Task: estimate the DFT (r2SCAN) result for a (010)-oriented surface of Ba2Y2O5 (C2/m) (film thickness 6.4 Å).
Answer: electron affinity 0.90 eV

Q: What does HSE06+D3(BJ) give for neutral antisite gallium on the indium sublattice in ordered In0.25Ga0.75Se (Pmm2) (32-site supercell)?
A: The computed widest gap near the Fermi level is 1.152 eV and the computed gap between filled and empty levels is 1.152 eV.